Simulation summary

rev-vdW-DF2 gives the reaction MoO2Br2* → MoOBr2* + O* on Mo(110) precovered with 3.6 Br per nm² (1.12 nm² cell) (remark: this method missed its lab check on clean surfaces' barriers; the layer rearranges into a higher form than its reference, and a lower one may exist; it may split as it lands) an activation energy (Ea) relative to the adsorbed reactant state of 0.72 eV.
B3LYP-D4/C-PCM predicts that the second transition state in the aqueous cleavage of the Si-O bond of SiF3-OAs(OH)2 (a cluster model of arsenic-doped oxide) by OH⁻ (3 further explicit waters, etchant at 1 mol/L, associative path; at this point: Si-O forms) has an internuclear distance of the scissile Si–O bond to the leaving group of 1.716 angstrom, a magnitude of the unstable-mode frequency of 56 cm⁻¹, a Si···O distance for the bond being formed of 2.984 angstrom and an angle between the incoming and leaving groups at the reaction center of 81 °.